Simulation summary

crystal; symmetry; functional; remark; result
Tb2Zr2O7; Fd-3m; HSE06; 4f levels left out; "calculated minimum direct band gap 4.49 eV; calculated E_gap with SO coupling 4.44 eV"
MgZn4O5; Cmc21; r²SCAN; -; total magnetic moment per atom 0.0 μB/atom